1. a-InGaZnO₄ obtained at a quenching rate of 270 K ps⁻¹, Zn atom (bonded to 4 O; to 5 O without the defect; 2.59 Å from the defect) at an O vacancy (charge 0; the missing O was bonded to 1 In, 2 Ga and 1 Zn; nearest metals In at 1.2 Å, Ga at 1.7 Å, Ga at 2.3 Å, Zn at 2.6 Å and In at 3.6 Å): LAK on r²SCAN geometries (remark: such values missed their lab check; a learned potential made the glass) ⁶⁷Zn C_Q 20.2 MHz